Simulation summary

DD-PBE0 on HSE06 geometries predicts that the Ti(Hf)-Hᵢ associate in HfO₂ (hafnium oxide) [Pca2₁, No. 29] (charge 0, spin 1/2, about C1 symmetry, nucleus: Ti with 7 O at 2.08 to 2.34 Å and 1 H at 2.30 Å, part of the defect and with the most spin) (remark: the electron may be partly the host's own) has a N↑ − N↓ in the atom's Voronoi cell of 0.901 electrons.